Calculated properties

| Compound | Symmetry | Theory | Remark | Spin moment of Mo [μB] |
|---|---|---|---|---|
| delta-MoN | P63mc | RPBE | - | 0.00 |
| MoI2 | Cmce | AM05 | it relaxed far from the starting structure | 0.00 |
| Mo4GaS8 | F-43m, No. 216 | rev-vdW-DF2 | - | 0.15 |
| red bronze Mo3KO9 | - | rev-vdW-DF2 | - | 0.00 |
| MoBr3 | Pmmn, No. 59 | r2SCANh | - | 2.07 |
| MoF5 | C2/m, No. 12 | r2SCAN-L | - | 0.46 |
| Ir3Ge7-type Mo3Sb7 | - | revPBE | - | 0.00 |